## am-SiO2 with a surface OH concentration of 4.1 per nm², C atom (bonded to 2 H, C and Al; one of 3 alike) of intact adsorbed AlEt3, coverage 0.69 per nm²
HSE06 ΔSCF on r²SCAN+rVV10 geometries results
remark: its lab check passed, but had no case like this; one small patch, and a learned potential made the glass; the surface is metastable, as it has a lower form; at best metastable, as a reacted form is lower
C 1s core ionization energy (relative to the vacuum level of the surface with no adsorbate, calibrated using one experimental peak): 288.43 eV